First-principles data

r2SCAN run on Ba₄WN₄Cl₂ in P2₁/m finished: electronic band gap at the r2SCAN level without SOC = 2.77 eV
r2SCAN run on Pd₉CuSb₂ in P4/mmm finished: calculated fundamental gap including spin–orbit effects = 0.00 eV
r2SCAN run on Zr₂CuGa₃ in Fmmm finished: ρλ product along the least favorable axis = 32.5 ×10⁻¹⁶ Ω m²
r2SCAN+U shifted to the HSE06 gap run on CaCrP₂O₇ in P2₁/c finished: energy at which direct absorption first reaches 1 per micrometre = 3.96 eV, calculated absorption onset energy minus bandgap = 0.04 eV, energy at which direct absorption first reaches 10 per micrometre = 7.67 eV, coefficient of direct absorption for 589 nm light = 0.00 per μm, ideal solar cell efficiency for a 0.5 μm thick absorber with direct absorption only = 0.0 %
r2SCAN run on Sc4GeSbTe2 in P2/m finished: Sc 3d orbital occupancy per atom = 1.8, barycentre of the filled part of the Sc 3d band referenced to the Fermi energy = -2.64 eV, Ge 4s orbital occupancy per atom = 1.5, barycentre of the filled part of the Ge 4s band referenced to the Fermi energy = -8.61 eV, Ge 4p orbital occupancy per atom = 3.5, barycentre of the filled part of the Ge 4p band referenced to the Fermi energy = -2.16 eV
r2SCAN run on CaAg₂Al₂ in I4/mmm finished: mean atoms-in-molecules (AIM) basin volume for Ca = 14.9 Å3, mean atoms-in-molecules (AIM) basin volume for Ag = 31.0 Å3, mean atoms-in-molecules (AIM) basin volume for Al = 13.5 Å3
r2SCAN+U run on RbAgNpBr6 in P-31c finished: magnetic polarization J = 0.099 T
r2SCAN shifted to the HSE06 gap run on Mg₂InSbN₄ in Pmn2₁ finished: long-wavelength refractive index = 2.27, optical dielectric constant = 5.16, n at 589 nm = 2.45, birefringence Δn at long wavelengths = 0.035, optical anisotropy Δn (589 nm) = 0.072, energy at which direct absorption first reaches 1 per micrometre = 2.29 eV
r2SCAN+U run on Sr₂Mn(CO₃)F₅ in P2₁/c finished: valence-band hole effective mass at an angle of 17° to c = 4.7 mₑ, hole effective mass along the b axis = 5.0 mₑ, hole effective mass at 17° from the a* axis = 18 mₑ
r2SCAN run on Y₅PtIn₄ in P4/mmm finished: mean atoms-in-molecules (AIM) basin volume for Y = 17.7 Å3, mean atoms-in-molecules (AIM) basin volume for Pt = 29.6 Å3, mean atoms-in-molecules (AIM) basin volume for In = 34.1 Å3
r2SCAN shifted to the HSE06 gap run on CuZnF₄ in C2/c finished: RI at 589 nm (along b) = 1.50, refractive index n for 589 nm light polarised normal to (001) = 1.54, refractive index for 589 nm light polarised parallel to the a-axis = 1.56
r2SCAN+rVV10 run on TlYCl6 in R-3 finished: volume = 26.3 Å³ per atom
r2SCAN run on ThSi2-type BaGe2 in I41/amd finished: Ge–Ge nearest-neighbor distance = 2.44 Å, Ba–Ge nearest-neighbor distance = 3.43 Å
r2SCAN run on Hf₂WMn₃ in R-3m finished: real part of the dielectric function at 633 nm = 7.1, imaginary part of the relative permittivity at 633 nm = 29
r2SCAN run on La3Ni8Sn in R3m finished: magnetic polarization J = 0.041 T, P(EF) = 1 %
r2SCAN+U+rVV10 shifted to the HSE06 gap run on LiVI₄ in P-1 finished: long-wavelength refractive index = 2.38, optical dielectric constant = 5.65, n at 589 nm = 2.11, birefringence Δn at long wavelengths = 0.280, optical anisotropy Δn (589 nm) = 0.264, energy at which direct absorption first reaches 1 per micrometre = 1.67 eV
r2SCAN+rVV10 run on Cs5Au2OI in Immm finished: I 5p orbital occupancy per atom = 5.7, centroid of the occupied I 5p PDOS (E_VBM = 0) = -3.54 eV
r2SCAN run on CaYNi₂Si₄ in Amm2 finished: single-crystal elastic constant C11 = 225 GPa, single-crystal elastic constant C12 = 49.8 GPa, single-crystal elastic constant C13 = 99.3 GPa, single-crystal elastic constant C22 = 179 GPa, single-crystal elastic constant C23 = 76.4 GPa, single-crystal elastic constant C33 = 191 GPa
r2SCAN run on Y₅RuRh₂ in Pbam finished: CIE L* = 78, a* = 0.00, b* = -1, CIELAB chroma = 1
r2SCAN run on Y₄RhS₃ in Cmmm finished: single-crystal elastic constant C11 = 128 GPa, single-crystal elastic constant C12 = 56.3 GPa, single-crystal elastic constant C13 = 71.0 GPa, single-crystal elastic constant C22 = 141 GPa, single-crystal elastic constant C23 = 42.6 GPa, single-crystal elastic constant C33 = 147 GPa
r2SCAN run on Fe6CoAl in P4/mmm finished: K0 = 174 GPa
r2SCAN run on Hf₂Pd₂Cu₂InAl in P-4m2 finished: In 5s orbital occupancy per atom = 1.1, barycentre of the filled part of the In 5s band referenced to the Fermi energy = -6.62 eV, In 5p orbital occupancy per atom = 2.6, barycentre of the filled part of the In 5p band referenced to the Fermi energy = -3.18 eV, Al 3p orbital occupancy per atom = 2.6, barycentre of the filled part of the Al 3p band referenced to the Fermi energy = -3.19 eV
r2SCAN run on Ca₂Pt₄Al₃ in Cmce finished: intensity reflection coefficient at 450 nm = 48 %, intensity reflection coefficient at 550 nm = 56 %, intensity reflection coefficient at 633 nm = 61 %, intensity reflection coefficient at 650 nm = 63 %
r2SCAN shifted to the HSE06 gap with spin–orbit coupling run on CsRb3Cd2Pb2 in Pm finished: calculated absorption onset energy minus bandgap = 0.36 eV, energy at which direct absorption first reaches 10 per micrometre = 1.26 eV, coefficient of direct absorption for 589 nm light = 61 per μm, ideal solar cell efficiency for a 0.5 μm thick absorber with direct absorption only = 6.5 %
r2SCAN run on Ir₃Pd in I4/mmm finished: Ir 5d orbital occupancy per atom = 7.8, barycentre of the filled part of the Ir 5d band referenced to the Fermi energy = -3.57 eV, Pd 4d orbital occupancy per atom = 9.1, barycentre of the filled part of the Pd 4d band referenced to the Fermi energy = -3.94 eV
r2SCAN+rVV10 shifted to the HSE06 gap run on RbLiMg₂Cl₆ in C2/c finished: energy at which direct absorption first reaches 1 per micrometre = 6.44 eV, calculated absorption onset energy minus bandgap = 0.14 eV, energy at which direct absorption first reaches 10 per micrometre = 7.46 eV, coefficient of direct absorption for 589 nm light = 0.00 per μm, ideal solar cell efficiency for a 0.5 μm thick absorber with direct absorption only = 0.0 %
r2SCAN run on LaAcO2Se in I4mm finished: formation energy from the elements = -3.37 eV per atom
r2SCAN+U+rVV10 run on WTeCl₉ in P-1 finished: electron effective mass m* = 6.60 mₑ
r2SCAN+U run on La2NiPdO6 in C2/m finished: calculated direct band gap deformation potential ∂Eg,dir/∂ln V = -2.81 eV, d ln M/d ln V = 0.18, bulk modulus = 166 GPa
r2SCAN run on Rh₃Ga₂Al in P4/mmm finished: interband ε2 at 3 eV = 12, interband ε2 at 5 eV = 5.0
r2SCAN+rVV10 run on Ge₃AsTe₄ in Imm2 finished: density = 6.40 g/cm3
r2SCAN+rVV10 run on C₂₀H₁₂FeN₈Pt in P-1 finished: single-crystal elastic constant C44 = 2.6 GPa, single-crystal elastic constant C55 = 6.2 GPa, single-crystal elastic constant C66 = 58.6 GPa, single-crystal elastic constant C14 = -2.2 GPa, single-crystal elastic constant C15 = 7.3 GPa, single-crystal elastic constant C16 = -2.5 GPa